DFT-r2SCAN predicts that CsIrZnH6 (space group P312) has a 5p-projected electron count per Cs site in the occupied bands of 6.0, a Cs 5p-band center vs. VBM (occupied states) of -8.23 eV, a 5d-projected electron count per Ir site in the occupied bands of 8.1, an Ir 5d-band center vs. VBM (occupied states) of -1.63 eV, a 3d-projected electron count per Zn site in the occupied bands of 10 and a Zn 3d-band center vs. VBM (occupied states) of -5.48 eV. DFT-r2SCAN predicts that CaPt3Ge (space group P4mm) has a 5d-projected electron count per Pt site in the occupied bands of 9.1, a Pt 5d-band center vs. EF (occupied states) of -3.29 eV, a 4s-projected electron count per Ge site in the occupied bands of 1.5, a Ge 4s-band center vs. EF (occupied states) of -9.65 eV, a 4p-projected electron count per Ge site in the occupied bands of 2.9 and a Ge 4p-band center vs. EF (occupied states) of -4.27 eV.